First-principles data

formula & symmetry & system & theory & remark & result & measured \\
\hline
scheelite-type calcium selenate & - & (001) slab & r2SCAN+rVV10 & - & surface energy per unit area 0.66 J m-2 & - \\
rock-salt lead monoselenide & - & - & rev-vdW-DF2 & - & enthalpy of formation -0.56 eV per atom & formation enthalpy = -102.9 kJ/mol (298 K) \\
trigonal Y2Pd12Ge7 & P-3, #147 & (21-30) slab & DFT-r2SCAN & - & work function φ 4.14 eV & - \\
monoclinic Na5IO6 & C2/m, #12 & - & DFT-r2SCAN & - & volume per atom 12.2 Å³/atom & - \\
wolframite indium orthotantalate & - & - & DFT-HSE06 & - & calculated min. direct gap 5.53 eV; ρ 8.25 g/cc; decomposition energy (negative if stable) -54 meV atom⁻¹ & - \\
rhombohedral Ca4N2ClF & R-3m, #166 & - & diffusion Monte Carlo on cohesion (with LDA's fixed nodes, against r2SCAN) & - & diffusion Monte Carlo correction to the cohesive energy -0.19 eV per atom & - \\
MgGa2Se4 & I-4 & - & AFQMC on the volume (with the RPA's size correction) & - & bulk modulus from auxiliary-field quantum Monte Carlo 38.8 GPa; V0 (AFQMC) 25.09 Å³/atom; relative AFQMC correction to the equilibrium volume -2.0 % & - \\
monoclinic SnAsSe & C2/m, #12 & (100) slab & r2SCAN+rVV10 & - & VBM depth below vacuum 5.14 eV & - \\
CaRh3B2 & P6/mmm & (21-30) surface & DFT-r2SCAN & - & surface energy per unit area 2.11 J m-2 & - \\
orthorhombic Hf3Co2Si3 & Cmcm, #63 & - & DFT-r2SCAN & the magnetic order is undecided & net magnetization 0.16 μB per atom & - \\
rhombohedral Ba3(AsO4)2 (tribarium diarsenate) & R-3m, #166 & - & DFT-HSE06 & - & calculated min. direct gap 6.49 eV & - \\
orthorhombic Au2ZrAl & Pmmn, #59 & - & DFT-r2SCAN & - & bulk modulus 148 GPa & - \\
orthorhombic UMoO5 & Pcca, #54 & - & r2SCAN+U & - & bulk modulus 164 GPa & - \\
zinc gallium oxide spinel & - & - & a learned potential, Reuss's bound at 300 K, on a structure that the potential relaxed and DFT didn't & - & bulk modulus in the Reuss approximation at 300 K computed with a machine-learned force field 196.6 GPa & bulk modulus = 233 GPa (spinel) \\
MgVO3 & P-1 & temperature: 1200 & PET-OMat corrected by r2SCAN & - & absolute value of the average linear CTE (300–1200 K) 10.4 ×10⁻⁶ K⁻¹ & - \\
orthorhombic ordered Zr0.25Ti0.75N & Cmmm, #65 & - & DFT-r2SCAN & - & modulus of rigidity (G) 181.8 GPa; modulus of elasticity in tension 449 GPa & - \\
trigonal Ni2ZnSi2 & P-3m1, #164 & (02-21) slab, without spin polarization & DFT-r2SCAN & - & work function φ 4.68 eV & - \\
rhombohedral Li2LaZn2Si2 & R-3m, #166 & - & DFT-r2SCAN & - & calculated energy gap 0.00 eV & - \\
tetragonal LiAlGeSe4 & I-4, #82 & - & DFT-HSE06 & - & calculated min. direct gap 3.28 eV & - \\
triclinic In2SiS3 & P-1, #2 & - & derived from DFT (r2SCAN) & - & band gap of the r2SCAN starting point for G0W0 1.88 eV & - \\
Sr4CuMn2O9 & P1 & - & r2SCAN+U+rVV10 & the magnetic order is undecided & largest local moment 2.52 μ_B; Js 0.06 T; ferromagnetic stabilization energy relative to the lowest competing magnetic order -9 meV per magnetic atom & - \\
orthorhombic Ti3MnB4 & Pmmm, #47 & - & DFT-r2SCAN & - & enthalpy of formation -0.87 eV per atom & - \\
tetragonal SrCuF4 & I4/mcm, #140 & - & the RPA on the spins' coupling (on r2SCAN+U's orbitals) & too small to rank the orders & E_AFM − EFM (RPA) 0.0 meV per magnetic atom & - \\
tetragonal Al2CTe & I-42d, #122 & - & r2SCAN+rVV10 & - & calculated energy gap 1.04 eV & - \\
monoclinic Mn2FeAsO6 & P21/c, #14 & - & DFT-r2SCAN & - & net magnetization 0.50 μB per atom & - \\
tetragonal MgCoGe & P4/nmm, #129 & - & DFT-PBEsol & - & net magnetization 0.00 μB per atom & - \\
rhombohedral NiGe(BO3)2 & R-3, #148 & - & r2SCAN+U & - & enthalpy of formation -2.17 eV per atom & - \\
hexagonal ErIrIn & P-62m, #189 & - & DFT-r2SCAN & - & ρ 12.65 g/cc; decomposition energy (negative if stable) 7 meV atom⁻¹; DOS at the Fermi level 0.58 per eV per atom & - \\
Ti3SiN2 & P63/mmc & - & DFT-r2SCAN & - & enthalpy of formation -1.52 eV per atom & - \\
perovskite dysprosium orthogallate & - & (100) slab & r2SCAN+U & - & surface energy per unit area 1.48 J m-2 & - \\
monoclinic CaMn3V4O12 & C2/m, #12 & - & r2SCAN+U & - & bulk modulus 211 GPa & - \\
orthorhombic FeSb2 (iron diantimonide) & Pnnm, #58 & without spin polarization & DFT-r2SCAN & - & ρ 8.36 g/cc; energy of cohesion 3.12 eV per atom & FeSb2 (loellingite, Pnnm): density = 8.154 g/cm³ (298 K) \\